Computed values

Within PET-OMat-S (machine-learned potential), VPtGe (space group P2₁/m) ((100) plane strained biaxially by +4.5%, remaining dimensions unchanged) is found to have a lowest zone-center optical phonon frequency (negative if imaginary) of 62.11 cm⁻¹.
TaSe₂H (space group R3m) (same cell size and shape as TaS₂H) was studied in r2SCAN+D3(BJ), where its lowest zone-center optical phonon frequency (negative if imaginary) equals 168.8 cm⁻¹.
CsAgHfF6 (space group P312) (+6.75% shear strain between [1-100] and [11-20]) was studied in r2SCAN, where its lowest zone-center optical phonon frequency (negative if imaginary) equals 21.58 cm⁻¹.
D022 Pd₃In (+1.5% strain applied along the [110] axis) was studied in r2SCAN, where its lowest zone-center optical phonon frequency (negative if imaginary) equals 131.6 cm⁻¹.
Within optPBE-vdW, infinite-layer SrCuO₂ (space group P4/mmm) ((001) in-plane biaxial strain of +1.6%) is found to have a lowest zone-center optical phonon frequency (negative if imaginary) of 135.8 cm⁻¹.
SrCu₂Sn₂ (space group C2/m) (+2% axial strain along [001] at fixed cross-section) was studied in r2SCAN, where its lowest zone-center optical phonon frequency (negative if imaginary) equals 92.13 cm⁻¹.
Within PET-OMat-S (machine-learned potential), Mg₂Pd (space group P3̄m1) is found to have a lowest zone-center optical phonon frequency (negative if imaginary) of 56.90 cm⁻¹.
CoNi₅ (space group P6̄m2) was studied in PET-OMat-S (machine-learned potential), where its lowest zone-center optical phonon frequency (negative if imaginary) equals 67.97 cm⁻¹.
GaAl₅N₅P (space group P3m1) was studied in PBEsol, where its lowest zone-center optical phonon frequency (negative if imaginary) equals 55.09 cm⁻¹.
β-W ((110) in-plane biaxial strain of -2.4%) was studied in EAM (force field), where its lowest zone-center optical phonon frequency (negative if imaginary) equals 76.77 cm⁻¹.
In₅ScN₆ (space group P31m) was studied in r2SCAN, where its lowest zone-center optical phonon frequency (negative if imaginary) equals 93.09 cm⁻¹, its orientation-averaged phonon thermal conductivity at room temperature equals 54.09 W/(m·K), its κL perpendicular to c at room temperature equals 50.38 W/(m·K), its phonon thermal conductivity along the c-axis at room temperature equals 61.52 W/(m·K) and its orientation-averaged phonon thermal conductivity at room temperature for isotopically pure material equals 54.41 W/(m·K).
Within PBEsol, Na2YAuI5Br (space group P1) is found to have a lowest zone-center optical phonon frequency (negative if imaginary) of 25.04 cm⁻¹, a direction-averaged optical dielectric constant of 4.303 and an orientationally averaged refractive index in the long-wavelength limit of 2.075.
Within LDA, ZrMnCoGe (space group F-43m) (+3% biaxial strain in the (001) plane) is found to have a lowest zone-center optical phonon frequency (negative if imaginary) of 170.8 cm⁻¹.
Rb2LiMoF6 (space group Fm-3m) was studied in PBEsol, where its lowest zone-center optical phonon frequency (negative if imaginary) equals 93.06 cm⁻¹.
Within r2SCAN, Be₂Zn₃S₄Se (space group I4̄m2) is found to have a lowest zone-center optical phonon frequency (negative if imaginary) of 73.98 cm⁻¹, a direction-averaged optical dielectric constant of 5.371, an orientationally averaged refractive index in the long-wavelength limit of 2.318 and an optical anisotropy Δn (ne − no) of 0.017.
Within PET-OMat-S (machine-learned potential), MnGaGe (space group P4/nmm) is found to have a lowest zone-center optical phonon frequency (negative if imaginary) of 86.46 cm⁻¹.